Simulation summary

## Rb3Y2ThS6 (space group C2/m)
r²SCAN+rVV10 results
⟨V_Bader⟩(Rb): 27.1 Å³
⟨V_Bader⟩(Y): 15.1 Å³
⟨V_Bader⟩(Th): 21.6 Å³
⟨V_Bader⟩(S): 32.5 Å³

## O6 P2 Sr1 (space group P2₁/c)
DFT (r2SCAN) results
⟨V_Bader⟩(Sr): 17.5 Å³
⟨V_Bader⟩(P): 2.9 Å³
⟨V_Bader⟩(O): 17.1 Å³

## Hf2TiAlN (space group P4/mmm)
DFT (r2SCAN) results
⟨V_Bader⟩(Hf): 16.4 Å³
⟨V_Bader⟩(Ti): 12.3 Å³
⟨V_Bader⟩(Al): 22.8 Å³
⟨V_Bader⟩(N): 11.5 Å³

## Al12 Ge1 Mg16 (space group R3m)
DFT (r2SCAN) results
⟨V_Bader⟩(Mg): 8.2 Å³
⟨V_Bader⟩(Al): 34.1 Å³
⟨V_Bader⟩(Ge): 29.0 Å³